tetragonal CdZnSiTe$_4$ (#82) by r²SCANh => magnetization M 0.00 μB per atom
orthorhombic LaMn$_2$NTe$_2$ (#44) by r²SCAN => magnetization M 0.00 μB per atom